First-principles data

Crystal, Space group, Case, Method, Remark, Result
AlSb, F-43m, "Ga on Al's site, neutral, 1e20 defects/cm³", r2SCAN + T-matrix and Boltzmann transport, this method missed its lab check, drop in κ_lat at T = 300 K 28 %; extra thermal resistivity at T = 300 K 6.1 m K/kW
4H-SiC, P63mc, "N on C's site next to a vacancy of C, 4H polytype, charge +1, on the C site with 4 Si at 1.89 Å and the C site with 4 Si at 1.88 to 1.90 Å", r²SCAN, -, "q_Bader(Si) for one atom 3.3 Å from the defect center (lower of 2 distinct values at this distance) 1.98 e; Bader charge on a single Si atom at 3.3 Å from the defect centre, the higher of 2 distinct values there 2.78 e; mean Bader charge on the 2 C atoms in the lower-valued of 2 groups at 4.0 Å from the defect centre -2.73 e; mean Bader charge on the 2 C atoms in the higher-valued of 2 groups at 4.0 Å from the defect centre -2.63 e; C Bader charge (mean of 2 atoms, 4.4 Å from defect centre) -2.74 e"
CH3C(CH2)NCCHN(a) → CH3C(CH)NCCHN(a) + H(a) on CoAl(110)-Al/Co, -, -, rev-vdW-DF2, not checked against measurements, "energy change of the surface reaction, each species adsorbed on its own -0.33 eV"
GaN, -, Gd atom occupying a Ga lattice site, r2SCAN with HSE06 band edges, -, only stable charge state 0.00 e
β-Si3N4, "P6_3/m, #176", "O-vacancy pair (O_i–Va_Si), charge -3, spin 1/2, about Cs symmetry, nucleus: Si with 4 N at 1.62 to 1.79 Å, 4.82 Å from the atom with the most spin", HSE06, -, net unpaired spin inside the atomic Voronoi polyhedron 0.001 electrons
"slab model of the tetragonal HfO2 (101) surface (P42/nmc, free-standing, 3 cation layers)", -, "indexed on a 3.6 × 3.6 × 5.2 Å cell, with 4 × (O replaced by 2 F) on each face per 45 Å² cell", r2SCAN+rVV10, not checked against measurements; it may have no barrier to the lower form; only metastable; the k-mesh can miss a band edge, E_vac − E_CBM(bulk) averaged over both faces 5.38 eV
C6* chain scission to 2 CCC* on Ru(10-15), -, chain-C6: a chain of bare carbon atoms, rev-vdW-DF2, this method missed its lab check, activation energy from the adsorbed reactant 1.05 eV
Mo(NH3)Cl* → MoCl* + NH3* on the Mo/N-terminated β-Mo2N(001) surface, -, -, harmonic transition-state theory on r2SCAN+rVV10//rev-vdW-DF2, the same calculation in rev-vdW-DF2 missed its lab check on barriers; the program warned about an electronic state, "log10 of the reverse rate constant in s⁻¹ at 300 °C, per site at unit coverages 5.0"
"Cl-covered Al(100) at a coverage of 3.1 Cl atoms/nm², starting from the clean surface", -, 1.27 nm² cell, r2SCAN+rVV10, "a rebuilt layer, which a real surface needn't reach", "mean net atomic charge (Bader) before modification, surface Al that gains 1 added Cl neighbors 0.00 e; initial mean bond distance to back-bonded Al neighbours, intact bonds, for surface Al that takes up 1 added Cl 2.844 Å; mean Al–Al back-bond length after modification, intact back bonds of surface Al bonded to 1 added Cl 2.823 Å"
Ir(111) with its terrace covered by 1.0 F per nm², -, "etch step *IrF2 + *F → IrF3(g) (the Ir is an adatom, and takes F from the terrace), 1.02 nm² cell", transition-state theory on rev-vdW-DF2//r2SCAN+rVV10, not checked against measurements; a higher saddle may lie on the way; the products lie above the transition state; the saddle may be that of another motion, log10[k(25 °C)/s⁻¹] for crossing the barrier 9.8; log10[k(250 °C)/s⁻¹] for crossing the barrier 10.9; log10[k(600 °C)/s⁻¹] for crossing the barrier 11.5
gas-phase formation of NbClI4 and HI from NbI5 and HCl by protonolysis, -, -, CCSD(T)//ωB97X-D3(BJ), "the same calculation in ωB97M-V missed its lab check on activation energies; its basis overbinds saddles with such heavy atoms, so the barrier is probably too low", 298 K activation enthalpy for the singlet channel measured from the separated-reactant asymptote 21.0 kJ mol⁻¹
amorphous In-Ga-Zn-O (In:Ga:Zn = 5:1:6), -, "Zn atom (bonded to 4 O; 3.97 Å from the defect) at interstitial H (charge +1; as a hydroxyl; nearest metals Zn at 2.3 Å, In at 2.4 Å, In at 2.5 Å, Zn at 2.6 Å and In at 3.0 Å)", r²SCAN, "not checked against measurements; a learned potential made the glass; without the cell's charged background, about 0.2 eV higher per unit of positive charge; with the core hole its sign may differ", "initial-state Zn 1s core-level shift (CLS) from the mean Zn binding energy in the defect-free film -0.10 eV; Zn 1s BE shift (initial state only, same atom, defective minus pristine) 0.04 eV"